| formula | symmetry | system | expt. | theory | result |
|---|---|---|---|---|---|
| tetragonal Nb2O5 (niobia) | I4/mmm | - | Nb2O5 (phase not stated): density = 4.5 g/cm³ | PBE | density ρ 3.294 g/cm^3; mean distance to the closest neighbouring atom 1.918 Å; a-axis length 5.270 Å; avg. NN distance at the Nb site (5 neighbors) 1.926 Å |
| tetragonal Sr2SnTiO6 | P4/mmm | - | - | r2SCAN | volume per atom 12.7 Å^3/atom |
| trigonal AuAgBrI | P3m1 | - | - | PBE+D3(BJ) | heat of formation -0.20 eV per atom |
| WReSe4 | - | free-standing 2D crystal, +1.2% biaxial strain in its plane | - | r2SCAN+rVV10 | computed E_gap 0.00 eV |